DFT results

r²SCAN+rVV10 gives trimethoxy(phenyl)silane adsorbed on amorphous Si3N4 with 4.3 NH2 and 4.3 NH per nm² (1.16 nm² cell) (remark: one patch of a glass that a learned potential made; the reference surface relaxed to a lower form; the slab has a lower form) an adsorption-induced dipole moment per cell, positive if its positive end points away from the surface of 0.14 e Å, a shift in the adsorption energy due to zero-point vibrations of 0.03 eV and a ΔS$_{ads}$^harm at 250 °C, 1 bar of -201 J/(mol K).
HSE06 at r²SCAN's lattice gives the Sn-O pair (Sn$_{\mathrm{In}}$–O$_{\mathrm{i}}$) in monoclinic InGaZnO$_4$ (IGZO) (space group P2/m) (Ga and Zn ordered in rows, charge +1, C1 symmetry) (remark: the structure may be metastable in r2SCAN) an O-O bond distance at the defect site of 1.412 Å.